Simulation summary

Ba2CaIrO6 [Fm-3m], Sb substituting for Ir, 1 in 4
functional: PET-OMat-S (machine-learned potential)
remark: not the ground state
energy of substitution: -2.41 eV

BaSnS2 [P21/c], Sr substituting for Ba, 1 in 8
functional: optB88-vdW
energy of substitution: 0.07 eV